{"compound": "Al₂RhSe₅", "space_group": "P2₁/m, monoclinic", "method": "r²SCAN+rVV10", "V/N [Å^3/atom]": 24.1}
{"compound": "NiW₂O₇", "space_group": "P2₁, monoclinic", "method": "r²SCAN+U+rVV10", "formation enthalpy [eV atom⁻¹]": -1.94}
{"compound": "α-Cu2P2O7", "space_group": "C2/c", "method": "HSE06", "calculated bandgap energy [eV]": 4.31}
{"compound": "La₂Pd₃Pb₅", "space_group": "Cmc2₁, orthorhombic", "method": "PBEsol+DMFT at 600 K with a fixed double counting, paramagnetic", "charge gap of the paramagnetic DMFT solution [eV]": 0.0, "mass enhancement m*/m from DFT+DMFT": 1.00, "DMFT Sommerfeld coefficient per mole of formula units [mJ/(mol K²)]": 15.4, "largest DMFT instantaneous local moment m_inst along the spin quantisation axis [Bohr magnetons]": 0.71, "largest long-lived local moment along one axis in paramagnetic DMFT [Bohr magnetons]": 0.00}
{"compound": "V₄MnFe₃", "space_group": "P4̄m2, tetragonal", "method": "r2SCAN", "K_0 [GPa]": 149}
{"compound": "GaSnTaS₅", "space_group": "P1, triclinic", "method": "r²SCAN+rVV10", "formation enthalpy [eV atom⁻¹]": -0.83}
{"compound": "Mg₃MnScN₄", "space_group": "Cm, monoclinic", "method": "r2SCAN", "density ρ [g/cm3]": 3.40, "E_compound − E_competing phases [meV/atom]": 121, "cohesive energy [eV atom⁻¹]": 4.54}
{"compound": "Nb₅S₂", "space_group": "I4/mmm, tetragonal", "method": "r²SCAN+rVV10", "formation enthalpy [eV atom⁻¹]": -0.68}